DFT results

Crystal, Space group, System, Theory, Remark, Isotropic ¹⁹F hyperfine coupling a [MHz], Axial ¹⁹F hyperfine coupling b (A∥ = a + 2b) [MHz]
4H-carborundum, -, "(N_{C}–F_{C}) defect complex, 4H polytype, charge -1, spin 1/2, on the hexagonal site of C and the quasi-cubic site of C, about C1 symmetry, nucleus: F with 2 Si at 1.63 to 2.01 Å, part of the defect, 2.01 Å from the atom with the most spin", r2SCAN on HSE06 geometries, in a test radical the isotropic part was over 25% off the all-electron value, 40.0, 36.6
α-quartz silicon dioxide, -, "(F_{O}–B_{Si}) defect complex, charge -1, spin 1/2, about C1 symmetry, nucleus: F with 1 B at 1.48 Å, part of the defect, 2.1 Å from the atom with the most spin", HSE06, this charge is never the stable one; in a test radical the isotropic part was over 25% off the all-electron value, 1029, 120
monoclinic HfO2, P21/c, "F on O's site next to interstitial N, charge +1, spin 1/2, on the O site with 3 Hf at a mean 2.08 Å, about C1 symmetry, nucleus: F with 3 Hf at 2.15 to 2.26 Å and 1 O at 2.45 Å, part of the defect, 2.54 Å from the atom with the most spin", PBEsol on HSE06 geometries, this charge is never the stable one; in a test radical the isotropic part was over 25% off the all-electron value, 1.95, 6.79
indium gallium zinc oxide, #10, "Fᵢ, Ga and Zn ordered in rows, charge +2, spin 3/2, about Cs symmetry, nucleus: F with 1 Ga at 1.92 Å and 2 Zn at 1.99 to 2.00 Å, part of the defect, 4.45 Å from the atom with the most spin", HSE06, in a test radical the isotropic part was over 25% off the all-electron value, 16.5, -14.0
α-Al2O3, R-3c, "F on O's site next to interstitial H, charge +1, spin 1/2, about C1 symmetry, nucleus: F with 4 Al at 1.93 to 2.20 Å and 1 H at 2.01 Å, part of the defect, 2.01 Å from the atom with the most spin", HSE06, this charge is never the stable one; in a test radical the isotropic part was over 25% off the all-electron value, 311, 59.9